Calculated properties

1. free-standing (100) slab of polar orthorhombic (Pca21) ZrO2 with 6 cation layers, polar axis c, 1×2 cell, bare, doped with 1 La for Zr and 1 interstitial H per 51 Å² cell, dopants in the second cation layer: r2SCAN+rVV10 (remark: this method missed its lab check; includes a move of the H to the surface) segregation energy from the film's middle (negative if favorable) -1.013 eV per La
2. t-HfO2 (101) slab in vacuum (P42/nmc, 6 cation layers), indexed on a 3.6 × 3.6 × 5.2 Å cell, bare, doped with 1 La for Hf and 1 F for O per 45 Å² cell, dopants in the second cation layer: r2SCAN+rVV10 (remark: this method missed its lab check; the doped film is only metastable; the doped film is only metastable with the dopants in the middle) segregation energy from the film's middle (negative if favorable) -0.543 eV per La
3. t-Hf0.5Zr0.5O2 (101) slab in vacuum (P42/nmc, 6 cation layers), indexed on a 3.6 × 3.6 × 5.2 Å cell, Hf and Zr in alternate planes, bare, doped with 2 La for Hf and 1 O vacancy per 45 Å² cell, dopants in the outermost cation layer: r2SCAN+rVV10 (remark: this method missed its lab check; the doped film is only metastable; includes the doped film's leaving its phase with the dopants in the middle) segregation energy from the film's middle (negative if favorable) -0.756 eV per La